Computed values

## MgPt$_3$O$_6$ [Cmmm], substitutional Ca on the Mg site (Ca$_{\mathrm{Mg}}$), 1 in 6
HSE06 hybrid DFT results
computed largest eigenvalue gap in the neighborhood of the Fermi level: 1.255 eV
computed gap between the highest occupied and lowest unoccupied levels: 1.255 eV